DFT results

## InGaZnO4 in a low-density amorphous state at 4.75 g/cm³, H atom (of a hydroxyl; nearest O at 0.969 and 2.69 Å; its O has Ga at 1.96 Å (which has 4 O), In at 2.23 Å (5 O), Zn at 2.25 Å (4 O)) at interstitial H (charge -1; as a hydroxyl; nearest metals Ga at 2.4 Å, Zn at 2.6 Å, In at 2.6 Å, Ga at 3.0 Å and Ga at 3.1 Å)
DFT-r2SCAN results
remark: such values missed their lab check, which had only other elements; a learned potential made the glass; metals trap two of the electrons, and in HSE06 such forms are almost never as stable as charge +1; includes a lasting rearrangement of the glass
quadrupole coupling C_Q of ²H: 0.293 MHz
field-gradient asymmetry η: 0.07